Calculated properties

harmonic transition-state theory on RPBE//rev-vdW-DF2 gives the splitting of surface-bound CoCl2 into surface-bound CoCl and Cl on the Al/Co-terminated (110) face of CoAl already carrying 3.3 CH3CH(CH2)CH3 adsorbates per square nanometer (surface cell area 0.91 nm²) (remark: the saddle has no imaginary mode on a rigid slab; the barrier may be too low, as DFT didn't follow the whole path) a base-10 logarithm of the forward reaction rate constant in s⁻¹ at 200 °C of 11.5, a base-10 logarithm of the forward reaction rate constant in s⁻¹ at 300 °C of 11.7, a base-10 logarithm of the forward reaction rate constant in s⁻¹ at 400 °C of 11.8, a log10 k_b (s⁻¹ per site, unit coverages) at 300 °C of 0.9 and a log10 of the reactive sticking probability at 300 °C, assuming no blocking by the layer of 0.0.
hybrid DFT (HSE06) gives V_O near the interfaces of a Hf0.5Zr0.5O2/SiO2 bilayer on Si(001) (0.1 Å into the amorphous Hf0.5Zr0.5O2 from interface 2, the first interface of SiO2 with Hf0.5Zr0.5O2, at a site bonded to 1 Si + 2 Zr) (remark: one site in one model; the defect moves or rebonds away from this site; includes a wider rearrangement of the stack; a lower state of another sort isn't counted; not converged with the cell's size; a lower structure may be missing; this method missed its lab check; includes rebonding) a mass-weighted displacement ΔQ between charge states +2 and 0 of 28.5 amu^½ Å.
LC-ωPBE-D3(BJ)/SMD//B3LYP-D4 predicts that the aqueous TaO(OH)2-OTaO(OH)2 + NH3 reaction (Ta–O cleavage, Ta2O5 cluster model) (3 additional explicit waters, etchant concentration 1 mol/L, via initial coordination of the entering group to the metal) (remark: this method missed its lab check; includes the metal's uptake of water; the metal may hold too few waters; forms with a further bridge, which can be much lower, were left out) has a Gibbs free energy of the first transition state (Ta-N bond formation and H transfer) relative to the separated reactants at 25 °C of -38.4 kJ/mol and a free energy of the second transition state (Ta–O bond breaking) relative to the isolated reactants at 25 °C of -36.9 kJ/mol.
transition-state theory with Eckart tunneling on r2SCAN-D4//ωB97X-D3(BJ) gives the ligand redistribution TaH3(CH3O)2(g) + AlH3(g) → TaH4(CH3O)(g) + AlH2(CH3O)(g) (remark: not checked against measurements; in ωB97M-V at 300 °C it's limited by the products' separation, so only an upper bound; overstated, as the saddle lies below the reactants; the pair may be trapped as a complex) a log10 of the high-pressure-limit rate constant (cm³ molecule⁻¹ s⁻¹) at 100 °C of -18.1, a log10 of the high-pressure-limit rate constant (cm³ molecule⁻¹ s⁻¹) at 200 °C of -15.8, a log10 of the high-pressure-limit rate constant (cm³ molecule⁻¹ s⁻¹) at 300 °C of -14.3 and a log10 of the high-pressure-limit rate constant (cm³ molecule⁻¹ s⁻¹) at 400 °C of -13.3.
hybrid DFT (HSE06) predicts that the N(i)–N(i) pair in AlN (charge -1, spin 1/2, about C1 symmetry, nucleus: Al with 5 N at 1.93 to 2.04 Å, 2.04 Å from the atom with the most spin) has a ²⁷Al quadrupolar coupling constant of -1.99 MHz, an asymmetry of the EFG tensor of 0.83, a Voronoi atomic spin population ρ of 0.015 electrons, a PAW-sphere s spin population of the atom of -0.001 electrons, a p-projected spin magnetization within the atom's PAW sphere of 0.005 electrons and a N_d↑ − N_d↓ in the atom's PAW sphere of 0.007 electrons.
r2SCAN molecular dynamics predicts that one impact of a neutral 15 eV Ar atom on bare Ge(100), with buckled dimers (p(2×2)) (incident along the normal, aimed at a point 0.1 Å from the highest Ge atom, on a line that passes 0.10 Å from Ge at the top and 1.87 Å from Ge 1.6 Å below the top, slab at 0 K, depths below the host's highest atom, negative above it) (remark: one trajectory, not a mean) has a kinetic energy of the target slab 1.3 fs into the simulation of 0.00 eV, a kinetic energy of the target slab 8.9 fs into the simulation of 0.00 eV, a kinetic energy of the target slab 16.7 fs into the simulation of 0.01 eV, a kinetic energy of the target slab 24.8 fs into the simulation of 0.17 eV, a kinetic energy of the target slab 33 fs into the simulation of 3.06 eV and a kinetic energy of the target slab 46.9 fs into the simulation of 11.77 eV.
DFT (r2SCAN) gives Fe(i) in polar orthorhombic HfO2 (Pca2_1) (remark: this charge state isn't settled) an iron Bader net charge at a total defect charge of 0 of 0.56 e.
hybrid DFT (HSE06) gives the F(O)–Hf(Y) pair in cubic Y2O3 (Ia-3) (charge -1, spin 1/2, on the Y site with 6 O at a mean 2.28 Å, about C1 symmetry, nucleus: Y with 6 O at 2.23 to 2.36 Å, 3.76 Å from the atom with the most spin) (remark: hardly checked against measurements for such a metal; the orbital term is left out, and may be large; the isotropic part lacks core polarization) an A_iso(⁸⁹Y) of -17.7 MHz and a ⁸⁹Y uniaxial hyperfine constant (A∥ − a_iso)/2 of -2.49 MHz.
r2SCAN+rVV10//rev-vdW-DF2 predicts that the reaction CCHCH2CHCCH2CH2CO* + O* → CCHCH2CHCCHCH2CO* + OH* on the Pt(111) surface (remark: the same calculation in rev-vdW-DF2 missed its lab check) has an activation barrier with respect to the separately adsorbed reactants of 1.64 eV.
r2SCAN+rVV10 predicts that one Cr atom on free-standing pristine monolayer 1H-WSe2, at 2% biaxial tension (remark: this method missed its lab check) has a depth of the deepest binding site below the free-atom energy (positive if bound) of 0.93 eV, an E_TS (through-sheet penetration, free atom = 0) of 0.53 eV, a most favourable site energy per Cr atom relative to bulk Cr of 2.81 eV and a transition-state energy of through-layer migration, bulk chromium as reference of 4.28 eV.
TASK predicts that a vacant Si site near the interface of Al2O3 on 4H-SiC(0001) (in 4H-SiC at 0.8 Å from interface 1, the Si-face (0001) side contacting Al2O3, (3C, 1O)-coordinated site) (remark: one site in one model; the defect moves or rebonds away from this site; includes a wider rearrangement of the stack; not converged with the cell's size; a broken-symmetry spin state; the same calculation in HSE06 missed its lab check) has an effective correlation energy U (negative for negative-U behavior), charge state -2 of -0.92 eV.
rev-vdW-DF2 gives the band of the Ir-O stretch of O bonded to Ir and Mo (one mode per cell) at the reacting site after the step MoOCl4 → MoOCl3* + Cl* on clean (111) surface of iridium (cell area 1.0 nm²) (remark: not checked against measurements; the product may have lower forms) an integrated IR absorption intensity per cell, polarised along the surface normal of 14 km/mol.